Computed values

SiH3SiHSiH3 adsorbed on Si-terminated MnP-type RhSi(011) (axes b < a < c) precovered with 4.4 CH2CHCH2 per nm², 1.58 nm² cell | rev-vdW-DF2 (remark: the layer rearranges into a higher form than its reference, and a lower one may exist; a pose with a barely broken bond is lower; an adsorbed state may be short-lived) | minimum adsorbate–surface Si–Rh distance 2.40 angstrom | minimum Si-Si bond length between adsorbate and surface 2.71 angstrom | minimum adsorbate–surface H–Rh distance 1.66 angstrom | longest Si–H bond in the adsorbed species 1.86 angstrom | largest Si-Si bond length inside the adsorbate 2.39 angstrom